- PtIn₂ [No. 225], substitutional Ga on the In site, 3.85% Ga: HSE06 D(E) averaged from about 0.4 eV below to about 0.4 eV above E_F 0.328 states/eV per atom
- MgAg₂Cu [No. 119], neutral antisite Ag on the Mg sublattice, 36-atom cell: r2SCAN D(E) averaged from about 0.4 eV below to about 0.4 eV above E_F 0.277 states/eV per atom
- PtAl₄Ge(101) [No. 123], 13.8 Å film: BLYP D(E) averaged from about 0.2 eV below to about 0.2 eV above E_F 0.222 states/eV per atom
- HfTiTe₆ [No. 1]: rVV10 E_form -0.5 eV atom⁻¹